First-principles data

## trigonal CaHgZnS3 (space group P3m1, #156)
GLLB-SC results
directionally averaged hole effective mass (harmonic mean): 0.581 mₑ

## CaClO$_6$Rh (space group No. 149)
r2SCAN meta-GGA results
directionally averaged hole effective mass (harmonic mean): 2.241 mₑ

## AuKSSe (space group No. 26)
GGA-PBEsol results
directionally averaged hole effective mass (harmonic mean): 1.712 mₑ
polycrystalline shear modulus in the Voigt-Reuss-Hill approximation: 11.82 GPa
E$_{VRH}$: 30.67 GPa
highest Gamma-point phonon wavenumber of the calculated cell: 313.1 cm-1
formation energy referenced to the P4/mbm phases of KAuSe$_2$ and KAuS$_2$: 2.978 meV per atom
ν$_{VRH}$: 0.297

## tetragonal Ba2HFI2 (space group P-4m2, #115)
WC results
remark: doubtful
directionally averaged hole effective mass (harmonic mean): 1.763 mₑ

## ordered Ta$_{0.25}$Nb$_{0.75}$CoGe (space group No. 215)
DFT-LDA results
remark: doubtful
directionally averaged hole effective mass (harmonic mean): 0.569 mₑ

## LiLaYC3O9F (space group P3m1)
DFT-LDA results
remark: doubtful
directionally averaged hole effective mass (harmonic mean): 1.719 mₑ

## NbOIBr (space group P1)
GGA-PBEsol results
remark: doubtful
directionally averaged hole effective mass (harmonic mean): 5.308 mₑ

## Al4PAs2Sb (space group Pmm2)
r2SCAN meta-GGA results
directionally averaged hole effective mass (harmonic mean): 0.349 mₑ
polycrystalline shear modulus in the Voigt-Reuss-Hill approximation: 42.95 GPa
E$_{VRH}$: 107.8 GPa
ν$_{VRH}$: 0.254
calculated Vickers hardness (empirical relation): 6.486 GPa